DFT results

With ωB97M-V//ωB97X-D3(BJ), we obtain for the gas-phase dissociation MoFCl3⁻ → MoCl3⁻ + F (remark: not checked against measurements) a dissociation energy at 0 K of 4.82 eV. Calculations on the gas-phase formation of H⁻ and CH2FCH from the loosely held adduct CH2FCH2⁻ (parent molecule: 2-fluoroethyl radical) with ωB97M-V//ωB97X-D3(BJ) (remark: not checked against measurements; a ground state's spin is unsure) yield a dissociation energy at 0 K of 5.68 eV.